Simulation summary

With GGA-PBEsol, we obtain for InGaAlN3 [P3m1] a computed lowest direct band-gap energy E_dir of 0.780 eV.
With r2SCAN+rVV10, we obtain for Ga2AlBN4 [Cm] a computed lowest direct band-gap energy E_dir of 3.337 eV.